Computed values

[transition-state theory on rev-vdW-DF2//r2SCAN+rVV10] clean Si(001)-(2×1), reaction AsH2C(CH3)3(g) → AsHC(CH3)3* + H* (dissociative adsorption) at the two atoms of one dimer (bare Si and bare Si), slab model with a 2.36 nm² lateral cell (remark: r2SCAN+rVV10 missed its lab check on barriers): log10 of the rate constant of crossing the barrier in s⁻¹ (from the adsorbed state, 400 °C) = 9.5, log10 of the rate constant of crossing the barrier in s⁻¹ (from the adsorbed state, 600 °C) = 10.3, log10 of the rate constant of crossing the barrier in s⁻¹ (from the adsorbed state, 800 °C) = 10.8, log10 of the rate constant of crossing the barrier in s⁻¹ (from the adsorbed state, 1000 °C) = 11.1
[transition-state theory on rev-vdW-DF2//r2SCAN+rVV10] otherwise H-covered Si(001) with a (2×1) reconstruction, reaction SiCl4(g) → SiCl3* + Cl* (dissociative adsorption; SiCl3 goes to the Ge atom and Cl to the Si atom) at neighbouring atoms of two dimers in one row (bare Si and bare Ge), slab model with a 2.36 nm² lateral cell (remark: r2SCAN+rVV10 missed its lab check on barriers): log10 of the rate constant of crossing the barrier in s⁻¹ (from the adsorbed state, 800 °C) = 11.5, log10 of the rate constant of crossing the barrier in s⁻¹ (from the adsorbed state, 1000 °C) = 11.6
[transition-state theory on r2SCAN+rVV10] SiO2(101) surface (α-cristobalite) bearing 4.9 OH/nm² as single silanols, reaction O-WF5* + BEt3 → O-WEtF4* + BEt2F (ligand swap with a co-reactant; following O-H* + WF6 → O-WF5* + HF; the grafted W is bonded to one O of the surface), slab model with a 1.63 nm² lateral cell (remark: not checked against measurements): log10 of the rate constant of crossing the barrier in s⁻¹ (from the adsorbed state, 100 °C) = -5.8, log10 of the rate constant of crossing the barrier in s⁻¹ (from the adsorbed state, 200 °C) = -2.3, log10 of the rate constant of crossing the barrier in s⁻¹ (from the adsorbed state, 300 °C) = 0.0, log10 of the rate constant of crossing the barrier in s⁻¹ (from the adsorbed state, 400 °C) = 1.6